Formula  Case  Method  Remark  Result
amorphous In-Ga-Zn-O (In:Ga:Zn = 1:1:2)  O atom (bonded to 1 In, 1 Ga and 1 Zn at 1.81 to 2.12 Å), defect-free, quenched sample 4  r2SCAN meta-GGA  such values missed their lab check; a learned potential made the glass  ¹⁷O quadrupolar coupling constant C_Q 3.67 MHz; electric-field-gradient (EFG) asymmetry η 0.79
adsorbate-free Ir (111) facet  surface Ir atom (bonded to 9 Ir, and to O of the adsorbate; 0.1 Å above the adsorbate-free surface's top heavy atom; one of 2 alike) beside intact adsorbed HCHO, coverage 0.98 per nm²  r2SCAN on r2SCAN+rVV10 geometries  at best metastable, as a reacted form is lower  ground-state q_Bader(Ir) 0.14 e; Bader charge on core-ionised Ir, counting the hole's positive charge -0.02 e
a free-standing (001) film of 12 cation layers cut from polar orthorhombic (Pca21) ZrO2  polar axis c, with 1 × (F⁻ added on the positive face and O replaced by F on the negative face) per 27 Å² cell  r2SCAN+rVV10  not checked against measurements  mean Bader charge of the cations in cation layer 1 from the face the polarization points toward 2.65 e; mean Bader charge of the cations in cation layer 2 from the face the polarization points toward 2.68 e; mean Bader charge of the cations in cation layer 3 from the face the polarization points toward 2.68 e; mean Bader charge of the cations in cation layer 4 from the face the polarization points toward 2.68 e; mean Bader charge of the cations in cation layer 5 from the face the polarization points toward 2.68 e; mean Bader charge of the cations in cation layer 6 from the face the polarization points toward 2.68 e
tetragonal (P4mm) BaTiO3(001) sandwiched between RuO2-terminated SrRuO3(001) electrodes under short-circuit conditions  17 cation planes thick, ending in BaO, at -2% biaxial strain, cubic perovskite SrRuO3 strained to fit the film, abrupt single-domain model, planes counted from the interface that the polarization points away from  r2SCAN+rVV10  not checked against measurements  Bader charge averaged over the cations in cation plane 1 1.57 e; Bader charge averaged over the cations in cation plane 2 2.28 e; Bader charge averaged over the cations in cation plane 3 1.56 e; Bader charge averaged over the cations in cation plane 4 2.29 e; Bader charge averaged over the cations in cation plane 5 1.56 e; Bader charge averaged over the cations in cation plane 6 2.29 e
TiN(111) ending in a complete oxygen layer at the would-be nitrogen sites, with every third O atom bonded to H  tetrakis(dimethylamido)hafnium adsorbed, 0.93 nm² cell  r2SCAN+rVV10  a lower, reacted state exists  closest H···H contact between the adsorbed molecule and the surface 2.07 angstrom; q_Bader of the adsorbed molecule 0.02 e
a-InZnO (In:Zn = 1:1)  Zn atom (bonded to 4 O; 3.57 Å from the defect) at an O vacancy holding one H (charge +1; as H on metal; the missing O was bonded to 3 In and 1 Zn; nearest metals Zn at 2.0 Å, In at 2.2 Å, In at 2.2 Å, In at 2.7 Å and Zn at 3.3 Å)  LAK on r2SCAN geometries  such values missed their lab check; a learned potential made the glass  ⁶⁷Zn NQCC (C_Q) 29.4 MHz
freestanding HfO2 membrane with (101) faces and 6 cation layers, derived from the tetragonal P42/nmc polymorph  indexed on a 3.6 × 3.6 × 5.2 Å cell, 1×2 cell, bare, doped with 2 La for Hf and 1 O vacancy per 89 Å² cell, dopants in the middle layers  r2SCAN+rVV10  not checked against measurements; the doped film is only metastable  energy to incorporate lanthanum from hexagonal La2O3 while expelling monoclinic HfO2 0.210 eV per La; abs. change in face-to-face E_vac offset (doped vs. undoped) 0.11 eV
Ga2O3 with an amorphous structure  O atom (bonded to 4 Ga; 3.14 Å from the defect) at an O vacancy holding one H (charge +1; as H on metal; the missing O was bonded to 3 Ga; nearest metals Ga at 1.9 Å, Ga at 2.2 Å, Ga at 2.3 Å, Ga at 3.3 Å and Ga at 3.7 Å)  r2SCAN meta-GGA  such values missed their lab check; a learned potential made the glass  ¹⁷O quadrupolar coupling constant C_Q 2.31 MHz; electric-field-gradient (EFG) asymmetry η 0.64
acac adlayer on Ni/Si-terminated NiSi(111)  1.54 nm² cell, acac: acetylacetonate  rev-vdW-DF2  a forced packing, past saturation  work function Φ at 3.2 nm⁻² 3.56 eV; q_Bader per adsorbate (average, 3.2 nm⁻²) -1.84 e
gas-phase electron-impact dissociative ionization TaF3(OH) + e⁻ → OH⁺ + TaF3 + 2e⁻  -  ωB97M-V//ωB97X-D3(BJ)  not checked against measurements  thermochemical reaction threshold ΔE(0 K) 17.63 eV
beta-silicon nitride  vacancy–P complex (V_N–P_Si), charge -1, spin 1/2, on the N site with 3 Si at a mean 1.74 Å, about C1 symmetry, nucleus: N with 3 Si at 1.72 to 1.81 Å, 3.3 Å from the atom with the most spin  DD-PBE0 on HSE06 geometries  this charge is never the stable one  isotropic part of the nitrogen-14 hyperfine tensor 31.7 MHz; dipolar hyperfine coupling T of ¹⁴N (A∥ = A_iso + 2T) 1.57 MHz; quadrupolar coupling constant CQ for nitrogen-14 -2.28 MHz; atomic spin population (Voronoi partitioning) 0.047 electrons
the reaction Rh(acac)3* → Rh(CH3C(O)CHC(CH2)O)(acac)2* + H* on Rh(111) precovered with 5.1 H per nm²  1.57 nm² cell, acac: acetylacetonate  harmonic transition-state theory on RPBE//rev-vdW-DF2  any barrier to entering the layer is left out; may be too fast, as any rise to the separated fragments isn't counted  decadic logarithm of the reactive sticking coefficient at 300 °C in the absence of blocking by the layer -28.8